{"formula": "HfO2", "sg": "Pca21", "case": "interstitial As", "xc": "r2SCAN with HSE06 band edges", "remark": "a lower state may be missing; such peaks were too low in GaN", "emission peak energy for radiative hole capture in charge state -1 [eV]": 1.93}
{"formula": "amorphous SiO2 with 4.1 OH per nm²", "case": "reaction [C4H9O3P]H* + Mo(NtBu)2(NMe2)2 → [C4H9O3P]Mo(NtBu)2(NMe2)* + HNMe2 (Mo(NtBu)2(NMe2)2 = bis(tert-butylimido)bis(dimethylamido)molybdenum) at a full inhibitor layer of butylphosphonic acid (bound by BuPO3H2 + OH* → PC4H10O3* + H2O; 3.4 per nm²), 1.45 nm² cell", "xc": "HSE06-D3(BJ)//r2SCAN+rVV10", "remark": "not checked against measurements; from a constrained structure, not a true saddle; one patch of a glass that a learned potential made; the slab has a lower form", "transition-state energy relative to the separated reactants [eV]": -0.97}